First-principles data

Formula & Method & Remark & Energy of the proposed path's top above the adsorbed reactant [eV] \\
\hline
the reaction MoOF2* → MoOF* + F* on Mo(321) & rev-vdW-DF2 & this method missed its lab check; no saddle was found on the path & 0.16 \\